First-principles data

1. tetragonal Ni₂MgHo₂ in P4/mbm, point defect Hᵢ: r2SCAN meta-GGA (remark: 4f moments left out) binding energy for single-H insertion 0.58 eV, volume change on inserting one H atom -1.3 Å^3, change in total magnetization of the cell upon insertion of one H atom 0.00 Bohr magnetons
2. hexagonal Rh₆PrGe₄ in P6̄m2, point defect Hᵢ: r2SCAN meta-GGA (remark: 4f moments left out) binding energy for single-H insertion -0.38 eV, volume change on inserting one H atom 2.8 Å^3, change in total magnetization of the cell upon insertion of one H atom 0.00 Bohr magnetons
3. L12 PbPd₃, point defect Hᵢ: r2SCAN meta-GGA binding energy for single-H insertion 0.07 eV, volume change on inserting one H atom 1.7 Å^3, change in total magnetization of the cell upon insertion of one H atom 0.00 Bohr magnetons
4. cubic Pt₃Ca in Pm3̄m, point defect Hᵢ: r2SCAN meta-GGA binding energy for single-H insertion 0.19 eV, volume change on inserting one H atom 4.6 Å^3, change in total magnetization of the cell upon insertion of one H atom 0.00 Bohr magnetons
5. orthorhombic PdLu₃ in Pnma, point defect Hᵢ: r2SCAN meta-GGA binding energy for single-H insertion 0.94 eV, volume change on inserting one H atom 2.8 Å^3, change in total magnetization of the cell upon insertion of one H atom -0.90 Bohr magnetons
6. rhombohedral Ga₄Rh₅Ge in R3̄m, point defect Hᵢ: r2SCAN meta-GGA binding energy for single-H insertion -1.07 eV, volume change on inserting one H atom 4.2 Å^3, change in total magnetization of the cell upon insertion of one H atom 0.00 Bohr magnetons
7. cubic Pd₁₃Ca₃ in Im3̄m, point defect Hᵢ: r2SCAN meta-GGA binding energy for single-H insertion 0.41 eV, volume change on inserting one H atom 2.7 Å^3, change in total magnetization of the cell upon insertion of one H atom 0.00 Bohr magnetons
8. hexagonal Os₄B₅ in P6₃/mmc, point defect Hᵢ: r2SCAN meta-GGA binding energy for single-H insertion -1.49 eV, volume change on inserting one H atom 3.3 Å^3, change in total magnetization of the cell upon insertion of one H atom 0.00 Bohr magnetons
9. orthorhombic NiLuB₄ in Cmmm, point defect Hᵢ: DFT (PBE) binding energy for single-H insertion -1.05 eV, volume change on inserting one H atom 2.4 Å^3, change in total magnetization of the cell upon insertion of one H atom 0.00 Bohr magnetons
10. TbScP2 in R-3m, interstitial H: r2SCAN meta-GGA (remark: 4f moments left out) binding energy for single-H insertion -0.70 eV, volume change on inserting one H atom 1.2 Å^3, change in total magnetization of the cell upon insertion of one H atom 0.00 Bohr magnetons
11. TbAl2 in Fd-3m, interstitial H: r2SCAN meta-GGA (remark: 4f moments left out) binding energy for single-H insertion -0.11 eV, volume change on inserting one H atom 2.7 Å^3, change in total magnetization of the cell upon insertion of one H atom 0.00 Bohr magnetons
12. rhombohedral Ni₂ZrEr₂ in R3̄, point defect Hᵢ: r2SCAN meta-GGA (remark: 4f moments left out) binding energy for single-H insertion 1.09 eV, volume change on inserting one H atom -1.4 Å^3, change in total magnetization of the cell upon insertion of one H atom 0.00 Bohr magnetons
13. ZrAl3-type Pd₃Mg, point defect Hᵢ: r2SCAN meta-GGA binding energy for single-H insertion 0.42 eV, volume change on inserting one H atom 2.2 Å^3, change in total magnetization of the cell upon insertion of one H atom 0.00 Bohr magnetons
14. tetragonal Cu₂HfSi₂ in I4/mmm, point defect Hᵢ: r2SCAN meta-GGA binding energy for single-H insertion -1.50 eV, volume change on inserting one H atom 5.0 Å^3, change in total magnetization of the cell upon insertion of one H atom 0.00 Bohr magnetons
15. tetragonal Al₂Pd₅Np in I4/mmm, point defect Hᵢ: r2SCAN meta-GGA binding energy for single-H insertion -0.26 eV, volume change on inserting one H atom 4.7 Å^3, change in total magnetization of the cell upon insertion of one H atom 0.00 Bohr magnetons
16. hexagonal Ni₄LaB in P6/mmm, point defect Hᵢ: r2SCAN meta-GGA binding energy for single-H insertion 0.31 eV, volume change on inserting one H atom 2.5 Å^3, change in total magnetization of the cell upon insertion of one H atom 0.00 Bohr magnetons